Simulation summary

- the reaction Ni(tmeda)Cl2* + Si* → Ni(tmeda)Cl* + SiCl* on Ni/Si-terminated NiSi(111) precovered with 2.6 Si per nm², 1.54 nm² cell, tmeda: tetramethylethylenediamine: rev-vdW-DF2 (remark: this method missed its lab check on clean surfaces' barriers; an adsorbed state may be short-lived; further bonds break past the saddle) activation barrier from reactants adsorbed at infinite separation 0.49 eV
- reaction Hf(CH3)2Cp2* + H* → Hf(CH3)2(Cp)* + CpH* on Hf/N-terminated HfN(100): RPBE//rev-vdW-DF2 (remark: an adsorbed state has a lower form, perhaps behind a barrier; the saddle is only one stage's, and another may be higher; a lower minimum lies just before the saddle; DFT didn't follow the whole path) activation barrier from reactants adsorbed at infinite separation 2.69 eV
- reaction Ru(acac)2(CO)2* + O* → Ru(acac)2(CO)* + CO2* on Ru(10-15) precovered with 5.9 O per nm², 1.69 nm² cell, acac: acetylacetonate: r2SCAN+rVV10//rev-vdW-DF2 (remark: the same calculation in rev-vdW-DF2 missed its lab check on clean surfaces' barriers; the layer rearranges into a higher form than its reference, and a lower one may exist; the search may have missed a lower arrangement of the layer; the barrier may be too low, as DFT didn't follow the whole path; DFT didn't follow the whole path) activation barrier from reactants adsorbed at infinite separation 1.94 eV
- MoO(OH)Cl2* + H* -> MoOCl2* + H2O* step on the Si-terminated Mo5Si3(110) slab: RPBE//rev-vdW-DF2 (remark: a bond is so stretched that an adsorbate may be little more than its pieces; close to its periodic image, so may depend on the cell's size; the barrier may be far too high, as the path may not begin at the reactant's lowest pose; only an estimate, as no saddle converged) activation barrier from reactants adsorbed at infinite separation 2.06 eV
- the reaction Ir(cod)(Cp)* + O* → Ir(cyclo[CH2CH2CHCHCH2CHCHCH])(Cp)* + OH* on Ir(100), cod: 1,5-cyclooctadiene: optB88-vdW//rev-vdW-DF2 (remark: the same calculation in rev-vdW-DF2 missed its lab check) activation barrier from reactants adsorbed at infinite separation 1.44 eV
- elementary step CHCHCHC* + O* → CCHCHC* + OH* on Pt(111): optB88-vdW//rev-vdW-DF2 (remark: the same calculation in rev-vdW-DF2 missed its lab check) activation barrier from reactants adsorbed at infinite separation 1.53 eV
- elementary step AlH2* + NiCl2* → AlH2Cl* + NiCl* on Al-terminated NiAl(100): rev-vdW-DF2 (remark: this method missed its lab check) activation barrier from reactants adsorbed at infinite separation 0.38 eV
- the reaction Al(CH3)2Cl* + ZrCl4* → Al(CH3)2Cl2* + ZrCl3* on Al-terminated D023-ZrAl3(110): optB88-vdW//rev-vdW-DF2 (remark: the same calculation in rev-vdW-DF2 missed its lab check; the saddle is only one stage's, and another may be higher; DFT didn't follow the whole path) activation barrier from reactants adsorbed at infinite separation 1.13 eV